compound  system  theory  remark  result
HfO2/SiO2 on Si(001) (model 2)  O atom (bonded to 2 Si at 1.64 to 1.65 Å with an angle of 152°; 1.6 Å from the defect's centre; 0.1 Å into the Si from the Si/SiO2 interface at the channel's lower face) at a Si dangling bond (backed by two Si and one O) (charge 0; spin moment 1 μB; 0.6 Å into the Si from the Si/SiO2 interface at the channel's lower face) in a stack  PBEsol ΔSCF on HSE06 geometries  atoms' shifts narrowly missed their lab check; one small model of the interface; the mean of any spin-split line; includes this model's interface dipole  O 1s core-electron binding energy (CEBE) minus its mean inside the amorphous SiO2 on the channel's top face without the defect -1.43 eV
zincite (zinc oxide)  Al-Mg pair (Al_Zn–Mg_Zn), charge +1, atom: O with 1 Al at 1.79 Å, 1 Mg at 2.01 Å and 2 Zn at 2.05 Å, 1.8 Å from the defect  PBEsol ΔSCF on r²SCAN geometries  such values missed their lab check  change in oxygen 1s binding energy from its perfect-crystal value 0.94 eV
amorphous In-Zn-O with In:Zn = 1:3  O atom (neighbours Zn at 1.94 Å (which has 4 O), Zn at 2.00 Å (4 O), In at 2.12 Å (6 O), In at 2.15 Å (6 O)), defect-free, quenched sample 4  HSE06 ΔSCF on r²SCAN geometries  not checked against measurements; a learned potential made the glass  O 1s core-level binding energy shift relative to the O average in the defect-free film 0.20 eV
amorphous In-Ga oxide (In:Ga = 3:1)  O atom (neighbours Ga at 1.86 Å (which has 4 O), In at 2.13 Å (5 O), In at 2.21 Å (5 O); 2.43 Å from the defect) at an O vacancy (charge +2; the missing O was bonded to 3 In and 1 Ga; nearest metals In at 2.2 Å, Ga at 2.3 Å, In at 2.3 Å, In at 2.8 Å and Ga at 3.1 Å)  LAK ΔSCF on r²SCAN geometries  not checked against measurements; a learned potential made the glass; without the cell's charged background, about 0.2 eV higher per unit of positive charge  O 1s core-level binding energy shift relative to the O average in the defect-free film 0.63 eV
dried a-SiO2 slab with a free OH coverage of 1.4 nm⁻² and strained Si exposed at the surface  O atom (in C4H10O3P; bonded to P; accepting an H bond from O) of reacted BuPO3H2 (split into C4H10O3P (on Si) and H (on O)), coverage 0.69 per nm²  r²SCAN ΔSCF on r²SCAN+rVV10 geometries  not checked against measurements; one small patch, and a learned potential made the glass; the surface is metastable, as it has a lower form; other products may be lower  core-level O 1s binding-energy shift (relative to O bonded to P in gaseous BuPO3H2) 0.42 eV; initial-state part of the O 1s shift (relative to O bonded to P in gaseous BuPO3H2) 1.19 eV; final-state (screening) part of the O 1s shift (relative to O bonded to P in gaseous BuPO3H2) -0.77 eV
amorphous Ga-Zn-O with Ga:Zn = 2:1  O atom (of those within 4 Å) whose 1s level changes most at an O vacancy (charge +2)  HSE06 ΔSCF on r²SCAN geometries  not checked against measurements; a learned potential made the glass; without the cell's charged background, about 0.2 eV higher per unit of positive charge; some sites include a lasting rearrangement of the glass  average O 1s binding energy shift of 6 sites with respect to the O average in the defect-free film 0.36 eV; ΔBE(O 1s) relative to the O mean in the defect-free film (min of 6 sites) 0.01 eV; shift in O 1s core-electron binding energy (ΔCEBE) from the O average of the film without defects, maximum of 6 sites 1.12 eV
amorphous mixed oxide of indium, gallium and zinc in the atomic proportions 5:1:3  O atom (neighbours Zn at 1.97 Å (which has 4 O), In at 2.13 Å (5 O), In at 2.22 Å (4 O), In at 2.35 Å (6 O); 2.66 Å from the defect) at an O vacancy (charge 0; the missing O was bonded to 3 In and 1 Ga; nearest metals In at 2.0 Å, In at 2.1 Å, In at 2.3 Å, Ga at 2.6 Å and In at 3.5 Å)  LAK ΔSCF on r²SCAN geometries  not checked against measurements; a learned potential made the glass; it may ionize in a larger cell  O 1s core-level binding energy shift relative to the O average in the defect-free film -0.16 eV
glassy In2O3  O atom (neighbours In at 2.03 Å (which has 5 O), In at 2.21 Å (5 O), In at 2.29 Å (6 O), In at 2.29 Å (6 O); 2.66 Å from the defect) at an O vacancy holding one H (charge +1; as H on metal; the missing O was bonded to 4 In; nearest metals In at 1.9 Å, In at 2.2 Å, In at 2.3 Å, In at 2.5 Å and In at 3.7 Å)  HSE06 ΔSCF on r²SCAN geometries  not checked against measurements; a learned potential made the glass; without the cell's charged background, about 0.2 eV higher per unit of positive charge  O 1s core-level binding energy shift relative to the O average in the defect-free film 0.58 eV
dimerized (100) surface of Si0.5Ge0.5 with (2×1) periodicity and one hydrogen atom adsorbed on each dimer atom  O atom (in C3H7O; bonded to C, and to Si of the surface) of reacted acetone (turned into C3H7O (with H from the slab, on Si)), coverage 0.82 per nm²  HSE06 ΔSCF on r²SCAN+rVV10 geometries  not checked against measurements; one random arrangement of the alloy; other products may be lower  core-level O 1s binding-energy shift (relative to O bonded to C in gaseous acetone) -1.77 eV
model 2 of the SiO2/Si(110) interface  O atom (bonded to 2 Si at 1.61 to 1.68 Å with an angle of 152°; 3.5 Å from the defect's centre; at the interface) at a Si dangling bond (backed by three Si, a centre of the Pb family) (charge -1; 0.9 Å into the Si from the interface) in a stack  r²SCAN ΔSCF on HSE06 geometries  atoms' shifts narrowly missed their lab check; one small model of the interface  O 1s core-level shift relative to the same atom in the defect-free structure -0.53 eV
amorphous In-Zn-O with In:Zn = 2:1  O atom (neighbours Zn at 1.92 Å (which has 4 O), In at 2.04 Å (5 O), In at 2.09 Å (5 O); 3.88 Å from the defect) at an O vacancy holding one H (charge +1; as H on metal; the missing O was bonded to 3 In and 1 Zn; nearest metals Zn at 2.2 Å, In at 2.2 Å, In at 2.3 Å, In at 2.3 Å and Zn at 3.4 Å)  HSE06 ΔSCF on r²SCAN geometries  not checked against measurements; a learned potential made the glass; without the cell's charged background, about 0.2 eV higher per unit of positive charge  O 1s core-level binding energy shift relative to the O average in the defect-free film -0.29 eV
a-Al2O3/a-InGaZn4O7 stack  O atom (bonded to 1 Si at 1.65 Å, 1 Ga at 1.90 Å and 1 Zn at 2.17 Å; bonded to the added Si; 3.9 Å into the amorphous InGaZn4O7 from the interface) at Si on Zn's site with added H (charge +1; 2.6 Å into the amorphous InGaZn4O7 from the interface) in a stack  PBEsol ΔSCF on HSE06 geometries  atoms' shifts narrowly missed their lab check; one small model of the interface; includes a wider rearrangement of the stack  O 1s chemical shift from the average binding energy in the bulk-like region of the amorphous InGaZn4O7 in the absence of the defect 1.80 eV; O 1s initial-state shift with respect to the average binding energy in the interior of the amorphous InGaZn4O7 without the defect 1.13 eV; screening contribution to the O 1s binding-energy shift with respect to the average inside the a-InGaZn4O7 without the defect 0.67 eV
monolayer MoS2 capped with amorphous Al2O3  O atom (bonded to 3 Al at 1.79 to 1.83 Å; 3.0 Å from the defect's centre; 2.3 Å into the amorphous Al2O3 from the interface) at an O dangling bond (backed by one Al) (charge +1; 0.2 Å into the amorphous Al2O3 from the interface) in a stack  HSE06 ΔSCF on HSE06+D3(BJ) geometries  atoms' shifts narrowly missed their lab check; one small model of the interface; atoms move off their sites  O 1s chemical shift from the average binding energy in the bulk-like region of the amorphous Al2O3 in the absence of the defect 1.44 eV
fluorinated monoclinic HfO2(-111), with 18.3 F per nm²  O atom (bonded to H and C, and to Hf of the surface; donating an H bond to F) of intact adsorbed EtOH, coverage 0.76 per nm²  HSE06 ΔSCF on r²SCAN+rVV10 geometries  not checked against measurements; the surface is metastable, as it has a lower form; a bond of the surface opens  core-level O 1s binding-energy shift (relative to O bonded to H and C in gaseous EtOH) 1.07 eV
amorphous InGaZnO4 of low density (4.75 g/cm³)  O atom (of a hydroxyl; neighbours In at 2.24 Å (which has 6 O), In at 2.25 Å (6 O), In at 2.25 Å (5 O); H at 0.977 Å; 0.98 Å from the defect) at interstitial H (charge +1; as a hydroxyl; nearest metals In at 2.8 Å, In at 2.8 Å, Ga at 2.8 Å, In at 2.9 Å and Ga at 2.9 Å)  LAK ΔSCF on r²SCAN geometries  a learned potential made the glass; without the cell's charged background, about 0.2 eV higher per unit of positive charge  O 1s core-level binding energy shift relative to the O average in the defect-free film 1.89 eV
amorphous mixed oxide of indium, gallium and zinc in the atomic proportions 3:2:1  O atom (neighbours Ga at 1.81 Å (which has 4 O), In at 2.14 Å (6 O), In at 2.16 Å (4 O); 2.74 Å from the defect) at an O vacancy holding two H (charge 0; as two H on metals; the missing O was bonded to 2 In, 1 Ga and 1 Zn; nearest metals Zn at 1.9 Å, Ga at 2.1 Å, In at 2.5 Å, In at 3.1 Å and In at 3.6 Å)  HSE06 ΔSCF on r²SCAN geometries  not checked against measurements; a learned potential made the glass  O 1s core-level binding energy shift relative to the O average in the defect-free film -0.53 eV
bare (111)-oriented rhodium surface  O atom (in C8H10O2Ru; bonded to C; one of 2 alike) of the adsorbed product of the step Ru(dmbd)(CO)3 → Ru(dmbd)(CO)2* + CO* (dmbd = 2,3-dimethylbutadiene), coverage 1.01 per nm²  RPBE ΔSCF on r²SCAN+rVV10 geometries  not checked against measurements; the product may have lower forms  O 1s core-electron binding energy shift (ΔCEBE) relative to O attached to C in an isolated Ru(dmbd)(CO)3 molecule, after adding the adsorbate-free slab's work function -3.10 eV
bare MgO(100)  O atom (bonded to H and C, and to Mg of the surface; donating an H bond to O) of intact adsorbed acetylacetone (enol), coverage 0.71 per nm²  HSE06 ΔSCF on r²SCAN+rVV10 geometries  not checked against measurements; at best metastable, as a reacted form is lower; less sure, as electrons probably drifted into a level that the hole pulls down  core-level O 1s binding-energy shift (relative to O bonded to H and C in gaseous Hacac) -0.07 eV
CoSi2(111) without adsorbates, its outer trilayer consisting of one Co plane between two Si planes  O atom (bonded to 2 Si of the surface; one of 2 alike) of reacted O2 (split into 2 × O (on Si)), coverage 0.91 per nm²  r²SCAN ΔSCF on r²SCAN+rVV10 geometries  not checked against measurements; other products may be lower  XPS chemical shift of O 1s vs. O bonded to 2 H in H2O(g) (adsorbate-free surface work function added) -4.44 eV; initial-state contribution to ΔCEBE(O 1s) w.r.t. O bonded to 2 H in an isolated H2O molecule, with the work function φ of the adsorbate-free slab added 0.75 eV; screening contribution ΔE_scr to the O 1s XPS shift from O with 2 H nearest neighbours in H2O vapour, after adding the surface's pre-adsorption work function -5.19 eV
HfO2/SiO2/strained-Si0.75Ge0.25(001) stack (Si in-plane lattice parameter)  O atom (bonded to 1 Si at 1.60 Å and 2 Hf at 2.09 to 2.23 Å; 0.1 Å into the amorphous HfO2 from the SiO2/HfO2 interface nearest the channel's lower face) in a stack  HSE06 ΔSCF  atoms' shifts narrowly missed their lab check; one small model of the interface; the alloy is an ordered stand-in; includes this model's interface dipole  O 1s core-electron binding-energy shift ΔE_b against the interior average of the amorphous SiO2 on the top face of the channel -0.46 eV
sapphire (alumina)  Hf-H pair (Hf_Al–H_i), charge 0, atom: O with 3 Al at 1.85 to 1.94 Å and 1 Hf at 2.01 Å, 2.0 Å from the defect  PBEsol ΔSCF on r²SCAN geometries  such values missed their lab check  change in oxygen 1s binding energy from its perfect-crystal value 0.03 eV
amorphous mixed oxide of indium, gallium and zinc in the atomic proportions 5:1:6  O atom (neighbours Ga at 1.97 Å (which has 5 O), Zn at 2.06 Å (5 O), In at 2.11 Å (5 O), In at 2.24 Å (6 O); 2.59 Å from the defect) at an O vacancy (charge 0; the missing O was bonded to 3 In and 1 Zn; nearest metals In at 1.5 Å, Zn at 1.8 Å, In at 2.3 Å, In at 2.9 Å and Zn at 3.3 Å)  HSE06 ΔSCF on r²SCAN geometries  not checked against measurements; a learned potential made the glass  O 1s core-level binding energy shift relative to the O average in the defect-free film 0.36 eV
orthorhombic HfO2(100) slab supported on non-crystalline SiO2  O atom (bonded to 2 Si at 1.60 to 1.61 Å with an angle of 151°; 5.5 Å from the defect's centre; 3.6 Å into the amorphous SiO2 from the interface) at interstitial O (charge 0; 6.2 Å into the amorphous SiO2 from the interface) in a stack  HSE06 ΔSCF  atoms' shifts narrowly missed their lab check; one small model of the interface  O 1s core-level shift relative to the same atom in the defect-free structure 0.02 eV
monolayer MoS2 capped with amorphous SiO2  O atom (bonded to 2 Si at 1.62 to 1.63 Å with an angle of 124°; 6.4 Å into the amorphous SiO2 from the interface) in a stack  HSE06 ΔSCF on HSE06+D3(BJ) geometries  atoms' shifts narrowly missed their lab check; one small model of the interface  O 1s BE shift (reference: mean peak position inside the amorphous SiO2 film) -0.04 eV
amorphous mixed oxide of indium, gallium and zinc in the atomic proportions 4:2:3  O atom (of a hydroxyl; neighbours Zn at 2.10 Å (which has 4 O), In at 2.16 Å (6 O), In at 2.25 Å (6 O); H at 0.989 Å; 0.99 Å from the defect) at interstitial H (charge +1; as a hydroxyl; nearest metals Zn at 2.4 Å, Zn at 2.5 Å, Ga at 2.6 Å, In at 2.7 Å and In at 2.8 Å)  r²SCAN ΔSCF  a learned potential made the glass; without the cell's charged background, about 0.2 eV higher per unit of positive charge  O 1s core-level binding energy shift relative to the O average in the defect-free film 1.19 eV
amorphous In-Ga-O with In:Ga = 1:2  O atom (neighbours Ga at 1.85 Å (which has 5 O), Ga at 1.93 Å (4 O), In at 2.09 Å (6 O); 3.81 Å from the defect) at interstitial H (charge -1; as H on metal; nearest metals In at 1.8 Å, Ga at 1.9 Å, Ga at 3.2 Å, In at 3.3 Å and Ga at 3.7 Å)  r²SCAN ΔSCF  not checked against measurements; a learned potential made the glass; usually not the lowest form at this charge; without the cell's charged background, about 0.2 eV higher per unit of positive charge  O 1s core-level binding energy shift relative to the O average in the defect-free film -0.55 eV
TiN(111)/m-HfO2(001)/TiN(111) stack  O atom (bonded to 3 Hf at 1.99 to 2.11 Å; 3.3 Å into the monoclinic HfO2(001) from the electrode's outer plane) in a stack  LAK ΔSCF on r²SCAN geometries  atoms' shifts narrowly missed their lab check; one small model of the interface; the shift's zero is unsure by a few tenths of an eV  O 1s core-level shift with respect to the mean binding energy 3–5.5 Å from the metal in m-HfO2(001) -0.16 eV
W(001)/Hf0.5Zr0.5O2 (orthorhombic)/W(001) + 6.0 O/nm²  O atom (bonded to 2 Hf at 2.13 to 2.18 Å and 2 Zr at 2.25 to 2.30 Å; 4.1 Å into the orthorhombic Hf0.5Zr0.5O2 from the electrode's outer plane that the polarization points towards) in a stack  r²SCAN ΔSCF  atoms' shifts narrowly missed their lab check; one small model of the interface; the stack has a lower, rebuilt form; the shift's zero is unsure by a few tenths of an eV  shift in oxygen 1s binding energy from the average for orthorhombic-phase Hf0.5Zr0.5O2 lying 3 to 5.5 Å from the metal electrode -0.01 eV
clean Ge(100)-p(2×2) with buckled dimers  O atom (bonded to C, and to Ge of the surface; accepting an H bond from O) of intact adsorbed acetylacetone (enol), coverage 0.78 per nm²  HSE06 ΔSCF on r²SCAN+rVV10 geometries  not checked against measurements  core-level shift (CLS) of O 1s with respect to O bound to C in the free acetylacetone molecule -1.29 eV
monoclinic zirconia  C-H pair (C_O–H_i), charge -1, on the O site with 4 Zr at 2.15 to 2.27 Å, atom: O with 4 Zr at 2.11 to 2.34 Å, 2.7 Å from the defect  r²SCAN ΔSCF  such values missed their lab check  ΔE_B(O 1s) relative to the same site in the perfect lattice -0.33 eV; O 1s XPS chemical shift vs. the mean of all oxygen sites in the defect-free crystal -0.10 eV; O 1s BE shift due to initial-state effects, relative to the same lattice site in the pristine bulk -0.27 eV; screening contribution to the O 1s binding-energy shift with respect to the corresponding site in the pristine crystal -0.06 eV
amorphous mixed oxide of indium, gallium and zinc in the atomic proportions 1:3:2  hydroxyl's O at interstitial H (charge -1; with two electrons trapped on metals)  r²SCAN ΔSCF  a learned potential made the glass; without the cell's charged background, about 0.2 eV higher per unit of positive charge; some sites may ionize in a larger cell; some sites include a lasting rearrangement of the glass; most sites are probably less stable than at charge +1  average O 1s binding energy shift of 21 sites with respect to the O average in the defect-free film 0.86 eV; ΔBE(O 1s) relative to the O mean in the defect-free film (min of 21 sites) -0.20 eV; shift in O 1s core-electron binding energy (ΔCEBE) from the O average of the film without defects, maximum of 21 sites 1.62 eV; chemical shift of the O 1s binding energy with respect to its average in the defect-free film, averaged over the 7 O atoms bound to 1 Ga and 1 Zn 0.90 eV; ΔE_B(O 1s) relative to the O average in the defect-free film (mean of the 3 sites coordinated to 1 In, 1 Ga and 1 Zn) 0.22 eV
clean c-TaN(100) with a distorted structure  O atom (bonded to H and O; donating an H bond to N) of intact adsorbed H2O2, coverage 0.65 per nm²  r²SCAN ΔSCF on r²SCAN+rVV10 geometries  not checked against measurements; the thin slab distorts; the surface is metastable, as it has a lower form; the slab is probably too thin, so it may be 0.4 eV off; at best metastable, as a reacted form is lower  O 1s binding energy plus the adsorbate-free surface's work function, minus the 1s binding energy of O bonded to H and O in gas-phase H2O2 -5.67 eV; initial-state part of the O 1s shift (relative to O bonded to H and O in gaseous H2O2, after adding the adsorbate-free surface's work function) 0.09 eV; final-state (screening) part of the O 1s shift (relative to O bonded to H and O in gaseous H2O2, after adding the adsorbate-free surface's work function) -5.76 eV